Simulation summary

the vapor-phase abstraction reaction of IrH(PF3)4 with chlorine atoms producing Ir(PF3)4 and HCl was studied in ωB97X-D3(BJ), where its length of the first reactant's iridium–hydrogen bond undergoing reaction equals 1.63 Å, its Mayer bond order in reactant 1 of the Ir–H bond involved in the reaction equals 0.72 and its atomic charge of Ir in the first reactant from Hirshfeld population analysis equals -0.23 e.